Simulation summary

According to mBEEF, La4RuIr intermetallic in Cmmm, no. 65 has a density of states N(E) averaged over approximately EF ± 0.2 eV of 0.640 states/eV per atom.

At the EAM (force field) level, TaNi5 in P-62m shows a volume of 12 Å3/atom.